| compound | case | method | remark | kt² [%] |
|---|---|---|---|---|
| wurtzite Al0.83Sc0.17N alloyed with Gd at 8.33% of the cation sites | fully relaxed Al36Sc8Gd4N48 supercell, one special quasi-random structure | r²SCAN | the same calculation in r2SCAN+rVV10 missed its lab check | 12.8 |
| wurtzite-type AlN with zinc substituted on 37.5% and molybdenum on 12.5% of the cation sites | fully relaxed Al24Zn18Mo6N48 supercell, one special quasi-random structure | HSE06 | the same calculation in r2SCAN+rVV10 missed its lab check; the gap is narrow, which makes responses unsure; only r2SCAN+rVV10 found the lowest electronic state; an electronic state is unsure | 9.6 |
| wurtzite-type AlN with magnesium substituted on 16.7% and tantalum on 8.33% of the cation sites | film orientation (0001), +3% biaxial strain, Al36Mg8Ta4N48 simulation cell, one quasi-random structure | PBEsol | the same calculation in r2SCAN+rVV10 missed its lab check | 30.8 |
| wurtzite AlN alloyed with Nd at 25% of the cation sites | fully relaxed Al36Nd12N48 supercell, one special quasi-random structure | LDA | the same calculation in r2SCAN+rVV10 missed its lab check | 7.0 |
| wurtzite Al0.67Sc0.33N alloyed with Y at 16.7% of the cation sites | fully relaxed Al24Sc16Y8N48 supercell, one special quasi-random structure | r²SCAN+rVV10 | this method missed its lab check | 26.9 |
| wurtzite AlN alloyed with Lu at 8.33% of the cation sites | film orientation (0001), 0% biaxial strain, Al44Lu4N48 simulation cell, one quasi-random structure | PBEsol | the same calculation in r2SCAN+rVV10 missed its lab check | 10.0 |
| wurtzite AlN alloyed with B at 4.17% of the cation sites | film orientation (0001), +1% biaxial strain, Al46B2N48 simulation cell, one quasi-random structure | LDA | the same calculation in r2SCAN+rVV10 missed its lab check | 9.9 |
| wurtzite-type GaN with zinc substituted on 33.3% and tantalum on 16.7% of the cation sites | fully relaxed Ga24Zn16Ta8N48 supercell, one special quasi-random structure | r²SCAN | not checked against measurements | 4.7 |
| wurtzite-type Al0.67Sc0.33N with zinc substituted on 2.08% and titanium on 2.08% of the cation sites | fully relaxed Al30Sc16TiZnN48 supercell, one special quasi-random structure | LDA | the same calculation in r2SCAN+rVV10 missed its lab check | 28.6 |
| wurtzite AlN alloyed with Sc at 41.7% of the cation sites | film orientation (0001), +2% biaxial strain, Al28Sc20N48 simulation cell, one quasi-random structure | PBEsol | the same calculation in r2SCAN+rVV10 missed its lab check; functionals disagree widely | 53.1 |
| wurtzite Al0.75Sc0.25N alloyed with Gd at 12.5% of the cation sites | fully relaxed Al30Sc12Gd6N48 supercell, one special quasi-random structure | HSE06 | the same calculation in r2SCAN+rVV10 missed its lab check | 19.0 |
| wurtzite ZnO alloyed with Mg at 66.7% of the cation sites | film orientation (0001), +2% biaxial strain, Mg32Zn16O48 simulation cell, one quasi-random structure | PBEsol | not checked against measurements | 39.5 |
| wurtzite AlN alloyed with Gd at 8.33% of the cation sites | film orientation (0001), -2% biaxial strain, Al44Gd4N48 simulation cell, one quasi-random structure | r²SCAN+rVV10 | this method missed its lab check | 4.3 |
| wurtzite-type AlN with calcium substituted on 16.7% and silicon on 16.7% of the cation sites | film orientation (0001), +1% biaxial strain, Al32Ca8Si8N48 simulation cell, one quasi-random structure | r²SCAN+rVV10 | this method missed its lab check | 5.6 |
| wurtzite-type Al0.67Sc0.33N containing Hf at 18.8% of cation sites and charge-balancing cation vacancies at 6.25% of cation sites | fully relaxed Al20Sc16Hf9N48 supercell, one special quasi-random structure | r²SCAN+rVV10 | this method missed its lab check | 43.2 |
| wurtzite-type AlN with strontium substituted on 25% and hafnium on 25% of the cation sites | fully relaxed Al24Sr12Hf12N48 supercell, one special quasi-random structure | r²SCAN | the same calculation in r2SCAN+rVV10 missed its lab check | 11.3 |